r²SCAN predicts that KTlPb2S3 in Pm has a net magnetic moment μ of 0.0 Bohr magnetons per atom. r2SCAN+rVV10 gives Sn2AgYSe4 in Cmmm a net magnetic moment μ of 0.0 Bohr magnetons per atom. r2SCAN+D4 gives GeSb3AsTe4 in Cm a net magnetic moment μ of 0.0 Bohr magnetons per atom. GGA-PBE predicts that MgCN2 in P42/mmc has a net magnetic moment μ of 0.0 Bohr magnetons per atom.